Calculated properties

Calculations on Cs3KCr2O8 (P-3m1, no. 164) with r2SCAN shifted to the HSE06 gap yield an index of refraction at 589 nm for light polarized perpendicular to the c-axis of 1.86 and a RI at 589 nm (along c) of 1.89. Calculations on FrCuUSe3 (Cmcm, no. 63) with r2SCAN+rVV10 shifted to the HSE06 gap yield a RI at 589 nm (along a) of 2.69, a refractive index n_b at 589 nm of 2.31 and a RI at 589 nm (along c) of 2.89. With r2SCAN+rVV10 shifted to the HSE06 gap, we obtain for NaTlCl2 (R-3m, no. 166) an index of refraction at 589 nm for light polarized perpendicular to the c-axis of 1.94 and a RI at 589 nm (along c) of 1.99. Calculations on K3PuO4 (Cmmm, no. 65) with r2SCAN shifted to the HSE06 gap yield a RI at 589 nm (along a) of 1.72, a refractive index n_b at 589 nm of 1.93 and a RI at 589 nm (along c) of 1.84.